First-principles data

| formula | symmetry | system | method | remark | result |
|---|---|---|---|---|---|
| AsGaRa(112̄0) slab | P3m1, No. 156 | 13.1 Å film | HSE06 | - | surface formation energy 0.37 J m⁻² |
| GeHgSe | P3m1, No. 156 | mercury-site zinc (ZnHg), 1 in 9 | PBEsol | - | substitution energy 0.24 eV |
| Au₂MgS₃SeSi | Cm, No. 8 | - | PET-MAD-S 1.6 (machine-learned potential) | - | volume 22.2 Å³ per atom |
| cubic monocalcium silicate perovskite | Pm3̄m, No. 221 | silicon-site magnesium (MgSi), 1 in 8 | r²SCAN | doubtful: the cell's symmetry or starting geometry may have kept it from a lower structure | average of the 6 shortest interatomic distances from the doping site 1.951 Å |